Computed values

| compound | symmetry | theory | a-axis lattice constant [Å] | ρ_calc [g/cm3] | mean nearest-neighbor separation [Å] |
|---|---|---|---|---|---|
| MgY2Ag | #225 | DFT (r2SCAN) | 7.433 | 5.014 | 3.219 |